At the PBEsol on HSE06 geometries level, a pair made of zirconium at the aluminum position and yttrium at the aluminum position (Zr_Al–Y_Al) in aluminum nitride (AlN) (charge -1, spin 1, about Cs symmetry, nucleus: Al with 4 N at 1.80 to 1.92 Å, 3.23 Å from the atom with the most spin, mean of 2 alike) (remark: sensitive to the k-mesh; the isotropic part lacks core polarization) shows an isotropic ²⁷Al hyperfine coupling a of 9.27 MHz and an axial ²⁷Al hyperfine coupling b (A∥ = a + 2b) of 0.53 MHz.